Calculated properties

Q: What does r²SCAN give for ErCd₃ in Cmcm, No. 63?
A: The elastic tensor component C44 is 31.1 GPa, the elastic tensor component C55 is 46.8 GPa and the elastic tensor component C66 is 26.4 GPa.

Q: What does r²SCAN give for Gd2Cu2O2SeS in P4mm?
A: The elastic tensor component C11 is 193 GPa, the elastic tensor component C12 is 51.7 GPa, the elastic tensor component C13 is 60.5 GPa, the elastic tensor component C33 is 121 GPa, the elastic tensor component C44 is 30.4 GPa and the elastic tensor component C66 is 48.4 GPa.

Task: estimate the r²SCAN result for InSn in P21/m.
Answer: elastic tensor component C44 15.9 GPa, elastic tensor component C55 7.4 GPa, elastic tensor component C66 12.4 GPa, elastic tensor component C15 0.3 GPa, elastic tensor component C25 0.2 GPa and elastic tensor component C35 0.0 GPa

Task: estimate the r²SCAN result for cristobalite-like BPO₄.
Answer: elastic tensor component C11 159 GPa, elastic tensor component C12 -38.8 GPa, elastic tensor component C13 50.9 GPa, elastic tensor component C33 178 GPa, elastic tensor component C44 71.2 GPa and elastic tensor component C66 61.3 GPa

Q: What does r²SCAN+rVV10 give for C₁₃H₉BF₂N₂O in Cc, No. 9?
A: The elastic tensor component C11 is 18.4 GPa, the elastic tensor component C12 is 6.8 GPa, the elastic tensor component C13 is 11.7 GPa, the elastic tensor component C22 is 18.5 GPa, the elastic tensor component C23 is 5.6 GPa and the elastic tensor component C33 is 17.7 GPa.

Q: What does r²SCAN give for CeO(SeO₄) in C2/c, No. 15?
A: The elastic tensor component C46 is -0.7 GPa.

Q: What does r²SCAN give for Zr₄Sn in Imma, No. 74?
A: The elastic tensor component C11 is 144 GPa, the elastic tensor component C12 is 67.1 GPa, the elastic tensor component C13 is 91.4 GPa, the elastic tensor component C22 is 202 GPa, the elastic tensor component C23 is 47.3 GPa and the elastic tensor component C33 is 169 GPa.

Q: What does r²SCAN give for Mn in Cmcm?
A: The elastic tensor component C11 is 188 GPa, the elastic tensor component C12 is 7.3 GPa, the elastic tensor component C13 is 12.1 GPa, the elastic tensor component C22 is 168 GPa, the elastic tensor component C23 is 41.9 GPa and the elastic tensor component C33 is 162 GPa.